Simulation summary

Formula	Symmetry	System	Method	Remark	Result
ordered In₀.₈Ga₀.₂P₀.₂As₀.₈	Cm	neutral missing In atom (v_In) (site 3 of 4), cell size N_atoms = 30	r2SCAN meta-GGA	-	computed largest E_g near the Fermi energy 0.480 eV; computed gap between the highest occupied and lowest unoccupied levels 0.000 eV
TaSn2	Fddd	(100) surface, 8.4 Å film	DFT (PBEsol)	-	workfunction 4.14 eV
CeAgSi₂(100) slab	Cmcm	t_film = 8.3 Å	DFT (PBEsol)	-	γ_surf 1.63 J m⁻²
BeHgS₂(010) slab	Pmn2₁	t_film = 15.3 Å	HSE06 hybrid DFT	-	computed minimum direct energy gap 2.141 eV
In2Ga5P2As5	P1	Al substituting for In (next to 4 As), 1 in 4	HSE06 hybrid DFT	doubtful: it includes the strain energy of another functional's geometry	substitution energy -0.63 eV
Mo3Re2S7Te3	Cm	neutral S vacancy (site 4 of 7), 30-atom cell	rVV10	-	density of states N(E) averaged over approximately E_F ± 0.4 eV 0.251 states/eV per atom
Cr₃Pd	Pm-3n	-	SevenNet-l3i5 (machine-learned potential)	-	E_f 0.12 eV atom⁻¹
V5Mn6Si	Cmmm	-	DFT (PBEsol)	-	bulk elastic modulus 260 GPa
Pd₃S₂(10-11) slab	R32	t_film = 17.5 Å	PET-MAD-S 1.6 (machine-learned potential)	-	γ_surf 0.57 J m⁻²
LiLuSTe(11-20) slab	P3m1	t_film = 12.2 Å	HISS+SOC	-	computed minimum direct energy gap 3.092 eV
IrCo₄Cu₃Al₈	Pmm2	Pd dopant on a Cu site (Pd_Cu) (next to 8 Al, 5 Cu and 1 Ir), 1-in-6 replacement	r2SCAN meta-GGA	-	density of states N(E) averaged over approximately E_F ± 0.4 eV 0.296 states/eV per atom; spin polarization P close to the Fermi level 9.85 %; total spin magnetic moment of the cell 5.03 μ_B; maximum spin magnetic moment on a single atom 1.014 μ_B
Nb₃S₄	P6₃/m	Ni dopant on a Nb site (Ni_Nb), 1-in-12 replacement	r2SCAN meta-GGA	-	substitution energy 2.12 eV